DFT results

| Crystal | Space group | System | Functional | Remark | Result | measured |
|---|---|---|---|---|---|---|
| titanium(IV) oxide(B) | - | uniaxially strained by +3.6% along [001], zero transverse strain | GFN1-xTB (tight binding) | doubtful | hole conductivity effective mass (directional harmonic mean) 3.136 mₑ | unstrained TiO2 (anatase, I41/amd): hole mass = 0.8 m_e (298 K) |
| 3R-MoSSe | No. 160 | uniaxially strained by +2% along [11-20], zero transverse strain | MACE-MPA-0+D3(BJ) (machine-learned potential) | - | ΔE vs. the undeformed cell 5.422 meV atom⁻¹; uniaxial stress σ (positive in tension) 4.517 GPa | - |
| ZnAl2O4 spinel | Fd-3m | - | HSE06@PBE | - | theoretical band gap Eg 5.99 eV | - |
| CdMgGe2P4 | No. 82 | - | vdW-DF | - | theoretical smallest direct gap 1.496 eV | - |